We ran r2SCAN ΔSCF on r2SCAN+rVV10 geometries on a surface W atom (bonded to 10 W, and to O of the adsorbate; level with the adsorbate-free surface's top heavy atom) beside the adsorbed product of the step MoO2Cl2 → MoO2Cl* + Cl* on bare (110)-oriented tungsten surface (adsorbate coverage of 0.88 per nm²) (remark: its lab check passed, but had no case like this; the product may have lower forms) and found that its W 4f7/2 core-electron binding energy (CEBE) from EF on a scale anchored to one measured line is 31.20 eV, its W 4f7/2 core-level shift with respect to the substrate line is -0.20 eV, its W 4f7/2 CLS in the initial-state approximation, relative to the substrate peak is -0.08 eV and its W 4f7/2 core-level shift from the substrate line (final-state part only) is -0.12 eV.